Calculated properties

When Cu2ZnSiTe2S2 in C2, No. 5 is calculated with derived from a search for surface states (r2SCAN), the share of the crystal's semilocal gap that the face keeps is 100 %.